PET-OMAD-S (machine-learned potential) gives TiGeO4 (I-4m2) (-1% biaxial strain in the (001) plane) a volume of 11.0 Å³ per atom.

r2SCAN predicts that Ca4TaNbN6 (C2) has a volume of 12.9 Å³ per atom.